The (001) surface of tetragonal WBe₁₂ (space group I4/mmm, #139) was studied in r2SCAN, where its work function equals 4.66 eV.
The (110) surface of orthorhombic platinum digermanide (space group Pnnm, #58) was studied in r2SCAN, where its work function equals 4.44 eV.
The (202̄1) surface of ω-hafnium was studied in r2SCAN, where its work function equals 3.29 eV. Measurements on Hf (P63/mmc) find a work function of 4 eV.
The (100) surface of monoclinic RaBaPt₂P₂ (space group P2₁, #4) was studied in r2SCAN, where its work function equals 1.32 eV.